Simulation summary

DFT-HSE06 run on diamond-cubic germanium, substitutional Co (Co_Ge), uncharged, spin magnetic moment 1 μ_B (remark: from a small supercell, whose images affect the defect strongly) finished: on-site spring constant k_min of cobalt in the most compliant direction = 9.1 eV/Å², middle eigenvalue of the on-site force-constant matrix of Co = 9.1 eV/Å², on-site IFC of Co (stiffest axis) = 11.2 eV/Å²